Simulation summary

Hf4Ta5C5N4 (space group I4/mmm)
functional: r²SCAN
net magnetic moment: 0.00 μB/atom

Li3PS4 (space group P-43m), temperature: 300
functional: PET-MAD, anharmonic (SCPH), on a structure that the potential relaxed and DFT didn't
lowest static frequency in the superlattice at 300 K by SCPH in a learned potential: 30 cm⁻¹
static frequency of the softest mode that doubles the cell at 300 K by SCPH in a learned potential: 30 cm⁻¹
anharmonicity σ at 300 K by SCPH in a learned potential: 0.26
vibrational free energy at 300 K by SCPH in a learned potential: 13.4 meV per atom
temperature from which it is stable by SCPH in a learned potential: 0.0 K

RbAu3Se2 (space group P6_3/mmc)
functional: HSEsol
theoretical band gap: 1.65 eV

Ba5IrCdPb (space group Fmmm)
functional: r²SCAN
formation energy: -0.41 eV/atom